(100) RuCoNi surface (P2_1/m), 8.7 Å film / r2SCAN+rVV10 (remark: doubtful) / work function: 4.74 eV
(110) Hf2Au surface (I4/mmm), 11.3 Å film / r²SCAN / work function: 3.91 eV
L10 NiFe (P4/mmm), (101) surface, 4.1 Å film / PBE / work function: 4.76 eV
Mo3S4Se2, As_S defect (site 4 of 4) in a sheet, 1 in 12 / PBE (remark: doubtful) / work function: 5.98 eV
(11-20) TiAl surface (P-6m2), 5.8 Å film / PBE / work function: 3.44 eV
(100) γ-P3N5 surface (Imm2), 6.5 Å film / r²SCAN / work function: 6.77 eV
GaSb, (100) slab, about 11 Å thick, with Bi for the outermost Sb / r²SCAN / work function: 3.97 eV
(10-10) Sc2Al surface (P6_3/mmc), 4.2 Å film / r²SCAN / work function: 3.46 eV